DFT results

[PBEsol on r2SCAN geometries] Hf in P63/mmc, Be migration by the vacancy mechanism, on Hf's site, paired with a vacancy of Hf (remark: the same calculation in r2SCAN missed its lab check on differences between solutes): activation energy of diffusion with equilibrium vacancies = 3.25 eV, activation energy of diffusion at a fixed vacancy concentration = 0.89 eV
[optB86b-vdW on r2SCAN geometries] W in Pm-3n, vacancy-mediated Sb diffusion, substitutional on the W site, paired with V_W (remark: the same calculation in r2SCAN missed its lab check on differences between solutes): activation energy of diffusion with equilibrium vacancies = 5.88 eV, activation energy of diffusion at a fixed vacancy concentration = 2.28 eV
[PBEsol on r2SCAN geometries] Zr in P63/mmc, vacancy-mediated Li diffusion, substitutional on the Zr site, paired with V_Zr (remark: the same calculation in r2SCAN missed its lab check on differences between solutes): activation energy of diffusion with equilibrium vacancies = 2.66 eV, activation energy of diffusion at a fixed vacancy concentration = 0.48 eV
[RPBE on r2SCAN geometries] NbN in P-6m2, vacancy-mediated Zn diffusion, Nb-substitutional, in a pair with V_Nb, rich limits at Δμ_i = 0 or zero vacancy formation energy, whichever is reached first, without other compounds (remark: the same calculation in r2SCAN missed its lab check; diffusion in real samples may be far faster): activation energy of diffusion with equilibrium vacancies (Nb-rich) = 4.80 eV, activation energy of diffusion with equilibrium vacancies (N-rich) = 2.89 eV
[r2SCAN] TaSi2 in P6222, vacancy-mediated Sb diffusion, Si-substitutional, in a pair with V_Si, rich limits at Δμ_i = 0 or zero vacancy formation energy, whichever is reached first, without other compounds (remark: this method missed its lab check; diffusion in real samples may be far faster): activation energy of diffusion with equilibrium vacancies (Ta-rich) = 1.83 eV, activation energy of diffusion with equilibrium vacancies (Si-rich) = 2.52 eV
[RPBE on r2SCAN geometries] NbSi2 in P6222, Ca migration by the vacancy mechanism, on Si's site, paired with a vacancy of Si, rich limits set by the pure elements or spontaneous vacancies, ignoring other compounds (remark: the same calculation in r2SCAN missed its lab check; diffusion in real samples may be far faster): activation energy of diffusion with equilibrium vacancies (Nb-rich) = 1.94 eV, activation energy of diffusion with equilibrium vacancies (Si-rich) = 2.73 eV
[r2SCAN] MoC in P-6m2, vacancy-mediated In diffusion, C-substitutional, in a pair with V_C, rich limits at Δμ_i = 0 or zero vacancy formation energy, whichever is reached first, without other compounds (remark: this method missed its lab check; an upper bound; diffusion in real samples may be far faster): activation energy of diffusion with equilibrium vacancies (Mo-rich) = 3.81 eV, activation energy of diffusion with equilibrium vacancies (C-rich) = 4.24 eV
[optB86b-vdW on r2SCAN geometries] MoSi2 in I4/mmm, vacancy-mediated Pd diffusion, Mo-substitutional, in a pair with V_Mo, rich limits at Δμ_i = 0 or zero vacancy formation energy, whichever is reached first, without other compounds (remark: the same calculation in r2SCAN missed its lab check; may not be converged with the cell's size; an upper bound; diffusion in real samples may be far faster): activation energy of diffusion with equilibrium vacancies (Mo-rich) = 9.24 eV, activation energy of diffusion with equilibrium vacancies (Si-rich) = 7.87 eV